First-principles data

We ran r²SCAN+rVV10 on hexagonal Y3Hg5 (space group P-62m) and found that its highest plasma frequency ωp in any direction is 5.69 eV and its ratio of the largest to the intermediate principal plasma frequency is 1.5.

We ran r²SCAN+rVV10 on monoclinic Sr2ZnGeN (space group P21/m) and found that its highest plasma frequency ωp in any direction is 4.07 eV and its ratio of the largest to the intermediate principal plasma frequency is 4.7.

When BaGe6 (space group Cmcm) is calculated with r²SCAN+rVV10, the highest plasma frequency ωp in any direction is 7.33 eV and the ratio of the largest to the intermediate principal plasma frequency is 4.1.

We ran r²SCAN+rVV10 on monoclinic La3Ge2Br3 (space group C2/m) and found that its highest plasma frequency ωp in any direction is 2.94 eV and its ratio of the largest to the intermediate principal plasma frequency is 4.0.

When hexagonal BaMo3Se3 (space group P63/m) is calculated with r²SCAN+rVV10, the highest plasma frequency ωp in any direction is 4.44 eV and the ratio of the largest to the intermediate principal plasma frequency is 6.2.

We ran r²SCAN+rVV10 on rhombohedral HoMo6Se6S2 (space group R-3) and found that its highest plasma frequency ωp in any direction is 1.93 eV and its ratio of the largest to the intermediate principal plasma frequency is 2.0.

We ran r²SCAN+rVV10 on orthorhombic CuTa2Se5 (space group Cmcm) and found that its highest plasma frequency ωp in any direction is 4.37 eV and its ratio of the largest to the intermediate principal plasma frequency is 3.1.

When monoclinic ordered Ta0.5Nb0.5Se3 (space group P21/m) is calculated with r²SCAN+rVV10, the highest plasma frequency ωp in any direction is 1.75 eV and the ratio of the largest to the intermediate principal plasma frequency is 2.0.

When orthorhombic BaGe4Si2 (space group Cmcm) is calculated with r²SCAN+rVV10, the highest plasma frequency ωp in any direction is 7.64 eV and the ratio of the largest to the intermediate principal plasma frequency is 4.1.

When ScRh3B2 (space group P6/mmm) is calculated with r²SCAN+rVV10, the highest plasma frequency ωp in any direction is 4.72 eV and the ratio of the largest to the intermediate principal plasma frequency is 1.3.

We ran r²SCAN+rVV10 on Nb3AsTe3 (space group P63/m) and found that its highest plasma frequency ωp in any direction is 2.22 eV and its ratio of the largest to the intermediate principal plasma frequency is 1.7.

We ran r²SCAN+rVV10 on hexagonal ZrPdIn (space group P-62m) and found that its highest plasma frequency ωp in any direction is 3.84 eV and its ratio of the largest to the intermediate principal plasma frequency is 4.3.

We ran r²SCAN+rVV10 on orthorhombic Hf3AlN (space group Cmcm) and found that its highest plasma frequency ωp in any direction is 5.67 eV and its ratio of the largest to the intermediate principal plasma frequency is 1.7.

We ran r²SCAN+rVV10 on hexagonal NdRh3B2 (space group P6/mmm) and found that its highest plasma frequency ωp in any direction is 7.21 eV and its ratio of the largest to the intermediate principal plasma frequency is 2.3.

We ran r²SCAN+rVV10 on La6Ge2I7 (space group C2/m) and found that its highest plasma frequency ωp in any direction is 2.83 eV and its ratio of the largest to the intermediate principal plasma frequency is 3.2.

We ran r²SCAN+rVV10 on rhombohedral barium silicide (space group R-3m) and found that its highest plasma frequency ωp in any direction is 4.04 eV and its ratio of the largest to the intermediate principal plasma frequency is 2.0.